First-principles data

rhombohedral BiSbSeTe$_2$ (R3m), +2.4% [0001] uniaxial strain / LDA (remark: doubtful: the gap is so narrow that the bands may be crossed or inverted) / calculated band gap: 0.11 eV
wurtzite AlN (P6$_3$mc), shear strain of +3.38% between the [1-100] and [0001] directions / WC / calculated band gap: 4.13 eV; vs experiment: unstrained AlN (hexagonal, P63mc): band gap 6.0 eV
cubic thallium fluoride (TlF) (Pm-3m) / HSE06@PBE / calculated band gap: 1.25 eV
CdZn7S6Te2 (P3m1), +1.5% biaxial strain in the (11-20) plane / PBE+D3(BJ) / calculated band gap: 0.00 eV
Sr2TiZrO6 (P4/mmm) / HSE03 / calculated band gap: 3.56 eV
Sc3InN4 (P4/mmm) / HSEsol / calculated band gap: 1.33 eV
cubic perovskite CsI$_3$Pb / GW (G0W0 from PBE) / calculated band gap: 2.18 eV
TiSi4C5 (R3m) / r2SCAN+rVV10 / calculated band gap: 1.12 eV
HfZrTiN3 (Imm2), -2% biaxial strain in the (001) plane / PBE / calculated band gap: 0.00 eV
trigonal Nb$_4$SSe$_7$ (P3m1) / PBE+D3(BJ) / calculated band gap: 0.00 eV
cubic SrF2 (Fm-3m) / r²SCAN / calculated band gap: 7.58 eV
monoclinic barium strontium titanium oxide (BaSrTi$_2$O$_6$) (Pm), 3 GPa / PBEsol / calculated band gap: 1.94 eV; vs experiment: Ba0.5Sr0.5TiO3 (alloy, Pm-3m): optical gap 3.96 eV (film)
monoclinic Mn-Fe-Ni compound MnFe$_3$Ni$_4$ (P2/m) / AM05 / calculated band gap: 0.00 eV
orthorhombic As$_2$Ga$_4$PSb (Pmm2) / HSE06 / calculated band gap: 1.12 eV
tetragonal niobium selenide (Nb$_2$Se$_5$) (I4/mmm), 2 GPa / PBEsol / calculated band gap: 0.00 eV
trigonal BeCd$_3$S$_3$Se (P3m1) / HSE06 / calculated band gap: 2.04 eV